[rev-vdW-DF2] atomic Cl on Mo3Si(110), Si termination, precovered by 8.9 Si per nm², 1.35 nm² cell: shortest Cl–Si bond length between adsorbate and surface = 2.09 Å
[rev-vdW-DF2] O-precovered (12.9 atoms/nm²) Si termination of tetragonal WSi2(112) with one Cl adatom added, 1.24 nm² cell (remark: the surface itself rearranges; may include a further rebuilding of the surface): shortest Cl–Si bond length between adsorbate and surface = 2.03 Å
[r²SCAN+rVV10] SiMe3Cl adsorbed on bare β-Si3N4(10-10), coverage 0.76 per nm², intact (remark: at best metastable, as a reacted form is lower in r2SCAN+rVV10): shortest bond from adsorbate Cl to surface Si = 2.25 Å, largest adsorption-induced change in Si-Cl bond length = 0.178 Å, largest adsorption-induced change in Si-C bond length = -0.027 Å
[rev-vdW-DF2] atomic Cl on TaSi2(10-12), Si termination, precovered by 15.7 Si per nm², 1.53 nm² cell (remark: the surface itself rearranges; the layer rearranges into a lower form than its reference; an adsorbed state may be short-lived; the layer has a lower arrangement that the search missed; the layer is metastable): shortest Cl–Si bond length between adsorbate and surface = 2.10 Å